Computed values

Within r2SCAN meta-GGA, Pb2O3 (R-3) is found to have a K0 of 35 GPa.
In7Pt2Y (#139) was studied in r2SCAN meta-GGA, where its K0 equals 80 GPa.